Computed values

When Sr4MnCuO6 [C2/m] is calculated with DFT-r2SCAN, the average distance d_avg from Cu to the 4 nearest atoms is 2.027 Å and the average distance d_avg from Mn to the 4 nearest atoms is 1.901 Å. We ran DFT-r2SCAN on SnHgCu₂SSe₃ [Cm, no. 8] and found that its average distance d_avg from Cu to the 4 nearest atoms is 2.393 Å. When AgCuB₂S₂Se₂ [C2, no. 5] is calculated with DFT-r2SCAN, the average distance d_avg from Cu to the 4 nearest atoms is 2.410 Å and the average distance d_avg from Ag to the 4 nearest atoms is 2.526 Å.